DFT results

Within SevenNet-l3i5+D3(BJ) (machine-learned potential), ordered Ba<sub>0.25</sub>Sr<sub>0.75</sub>SnO<sub>2</sub> (space group P1) (remark: doubtful: the cell and its end members may not have kept one structure) is found to have a mixing energy relative to BaSnO<sub>2</sub> and SrSnO<sub>2</sub> in the P21/c structure of 5.904 meV/atom.